Simulation summary

YScNpO6 (P-31c) by r2SCAN+U => formation energy -3.48 eV per atom
Rb6AuI2Br3 (C2/m) by r2SCAN+rVV10 => electron mass (along b) 0.47 m_e, electron mass (along c) 1.2 m_e, electron mass (normal to the bc plane) 21 m_e